First-principles data

Sc5Zr4 (I4/mmm, No. 139) by DFT-r2SCAN -> states at the Fermi level 1.18 per eV per atom
Tb5Tl3 (I4/mcm, No. 140) by DFT-r2SCAN -> states at the Fermi level 0.50 per eV per atom
La2Ni9Sb (Cmmm) by DFT-r2SCAN -> states at the Fermi level 0.65 per eV per atom
Ag2AuGeTe4 (I-42m, No. 121) by r2SCAN+rVV10 -> states at the Fermi level 0.48 per eV per atom
SrPdSn2Ge (I4mm, No. 107) by DFT-r2SCAN -> states at the Fermi level 0.30 per eV per atom
Au5Al (Cmmm, No. 65) by DFT-r2SCAN -> states at the Fermi level 0.27 per eV per atom
CrPd5Cu4 (P4/mmm) by DFT-r2SCAN -> states at the Fermi level 0.41 per eV per atom
Nb4GaB (P4/mcc, No. 124) by DFT-r2SCAN -> states at the Fermi level 0.63 per eV per atom
NiIrCuGa (F-43m, No. 216) by DFT-r2SCAN -> states at the Fermi level 0.42 per eV per atom
ZrNiAl2 (Pnma, No. 62) by DFT-r2SCAN -> states at the Fermi level 0.30 per eV per atom
Sr2YIrO6 (Fm-3m, No. 225) by DFT-r2SCAN -> states at the Fermi level 0.28 per eV per atom
Ti2Ni9Ga (P4/mmm) by DFT-r2SCAN -> states at the Fermi level 0.45 per eV per atom